DFT results

Q: What does DFT (r2SCAN) give for As1 Fe3 (10-10) in P6_3/mmc (thickness t = 13.0 Å)?
A: The calculated VBM–CBM gap is 0.00 eV.

Task: estimate the r2SCAN+rVV10+SOC result for the (10-10) surface of Zr2In in P63/mmc (8.7 Å film).
Answer: calculated VBM–CBM gap 0.00 eV